{"formula": "amorphous In-Zn oxide (In:Zn = 5:1)", "case": "O atom (bonded to 3 In; 3.27 Å from the defect) at an O vacancy holding two H (charge +2; as one H on metal and a hydroxyl; the missing O was bonded to 3 In; nearest metals In at 1.9 Å, In at 2.2 Å, In at 2.7 Å, In at 3.1 Å and In at 3.3 Å)", "xc": "DFT-r2SCAN", "remark": "such values missed their lab check; a learned potential made the glass", "¹⁷O QCC (C_Q) [MHz]": 5.68, "quadrupolar asymmetry": 0.10}
{"formula": "amorphous oxide of Ga and Zn in the atomic ratio 5:1", "case": "O atom (bonded to 3 Ga at 1.84 to 1.90 Å), defect-free, melt-quenched sample 5", "xc": "DFT-r2SCAN", "remark": "such values missed their lab check; a learned potential made the glass", "¹⁷O QCC (C_Q) [MHz]": 5.83, "quadrupolar asymmetry": 0.40}
{"formula": "amorphous In-Ga-Zn oxide (In:Ga:Zn = 3:2:1)", "case": "O atom (bonded to 2 In and 1 Ga at 1.84 to 2.13 Å), defect-free, quenched sample 3", "xc": "HSE06 on r²SCAN geometries", "remark": "such values missed their lab check; a learned potential made the glass", "¹⁷O QCC (C_Q) [MHz]": 5.46}
{"formula": "amorphous In-Ga-Zn oxide (In:Ga:Zn = 5:1:6)", "case": "O atom (bonded to 1 In and 3 Zn; 3.18 Å from the defect) at interstitial H (charge -1; as a hydroxyl; nearest metals Zn at 2.5 Å, Zn at 2.6 Å, Ga at 2.7 Å, In at 2.7 Å and In at 2.8 Å)", "xc": "DFT-r2SCAN", "remark": "such values missed their lab check; a learned potential made the glass; it may ionize in a larger cell; metals trap two of the electrons, and in HSE06 such forms are almost never as stable as charge +1; includes a lasting rearrangement of the glass", "¹⁷O QCC (C_Q) [MHz]": -3.01, "quadrupolar asymmetry": 0.42}
{"formula": "amorphous oxide of In and Zn in the atomic ratio 1:5", "case": "O atom (bonded to 2 In and 2 Zn; 3.15 Å from the defect) at interstitial H (charge -1; as H on metal; nearest metals Zn at 1.6 Å, In at 1.9 Å, Zn at 2.2 Å, Zn at 3.1 Å and In at 3.2 Å)", "xc": "LAK on r²SCAN geometries", "remark": "such values missed their lab check; a learned potential made the glass; usually not the lowest form at this charge; includes a lasting rearrangement of the glass", "¹⁷O QCC (C_Q) [MHz]": -3.14}
{"formula": "a-InGaZnO (In:Ga:Zn = 1:2:1)", "case": "O atom (bonded to 1 In and 2 Ga at 1.83 to 2.14 Å) (the lower in coupling of 2 such), defect-free, melt-quenched sample 6", "xc": "DFT-r2SCAN", "remark": "such values missed their lab check; a learned potential made the glass; the sign means little, as η is near 1", "¹⁷O QCC (C_Q) [MHz]": -4.65, "quadrupolar asymmetry": 0.90}
{"formula": "a-InGaZnO (In:Ga:Zn = 4:1:1)", "case": "O atom (bonded to 3 In; 3.25 Å from the defect) at an O vacancy with one H 3.7 Å away (charge -1; as H on metal; the missing O was bonded to 4 In; the metals nearest to the vacant site are Ga at 1.7 Å, In at 1.7 Å, In at 1.8 Å, In at 3.2 Å and Zn at 3.6 Å)", "xc": "HSE06 on r²SCAN geometries", "remark": "such values missed their lab check; a learned potential made the glass; it may ionize in a larger cell; metals trap two of the electrons, and in HSE06 such forms are almost never as stable as charge +1", "¹⁷O QCC (C_Q) [MHz]": 5.35}
{"formula": "amorphous In-Ga oxide (In:Ga = 1:2)", "case": "O atom (bonded to 1 In and 2 Ga at 1.82 to 2.17 Å), defect-free, quenched sample 3", "xc": "HSE06 on r²SCAN geometries", "remark": "such values missed their lab check; a learned potential made the glass", "¹⁷O QCC (C_Q) [MHz]": 4.50}
{"formula": "amorphous In2O3", "case": "O atom (bonded to 4 In; 2.83 Å from the defect) at interstitial H (charge +1; as a hydroxyl; nearest metals In at 2.6 Å, In at 2.7 Å, In at 2.8 Å, In at 2.9 Å and In at 2.9 Å)", "xc": "DFT-r2SCAN", "remark": "such values missed their lab check; a learned potential made the glass", "¹⁷O QCC (C_Q) [MHz]": -1.07, "quadrupolar asymmetry": 0.53}
{"formula": "a-InGaZnO (In:Ga:Zn = 1:3:2)", "case": "O atom (bonded to 1 In, 1 Ga and 2 Zn; 2.36 Å from the defect) at an O vacancy holding one H (charge -1; as H on metal; the missing O was bonded to 2 Ga and 1 Zn; nearest metals Ga at 1.6 Å, Zn at 1.7 Å, Ga at 1.9 Å, Ga at 2.9 Å and Zn at 3.4 Å)", "xc": "HSE06 on r²SCAN geometries", "remark": "such values missed their lab check; a learned potential made the glass; it may ionize in a larger cell; metals trap two of the electrons, and in HSE06 such forms are almost never as stable as charge +1", "¹⁷O QCC (C_Q) [MHz]": -2.94}
{"formula": "a-InGaZnO (In:Ga:Zn = 1:1:2)", "case": "O atom (bonded to 3 In and 1 Zn; 2.97 Å from the defect) at an O vacancy with one H 4.3 Å away (charge -1; as H on metal; the missing O was bonded to 2 In and 2 Zn; the metals nearest to the vacant site are In at 1.7 Å, Zn at 1.9 Å, Zn at 2.0 Å, Zn at 2.6 Å and Zn at 3.3 Å)", "xc": "HSE06 on r²SCAN geometries", "remark": "such values missed their lab check; a learned potential made the glass; it may ionize in a larger cell; metals trap two of the electrons, and in HSE06 such forms are almost never as stable as charge +1; includes a lasting rearrangement of the glass", "¹⁷O QCC (C_Q) [MHz]": -2.20}
{"formula": "amorphous Ga-Zn oxide (Ga:Zn = 1:5)", "case": "O atom (neighbours Zn at 1.96 Å (which has 4 O), Zn at 1.99 Å (3 O), Zn at 2.06 Å (4 O), Zn at 2.10 Å (5 O); 2.49 Å from the defect) at an O vacancy (charge 0; the missing O was bonded to 1 Ga and 2 Zn; nearest metals Zn at 1.6 Å, Zn at 1.6 Å, Ga at 1.6 Å, Zn at 3.2 Å and Zn at 3.4 Å)", "xc": "LAK on r²SCAN geometries", "remark": "such values missed their lab check; a learned potential made the glass", "¹⁷O QCC (C_Q) [MHz]": 3.38, "quadrupolar asymmetry": 0.64}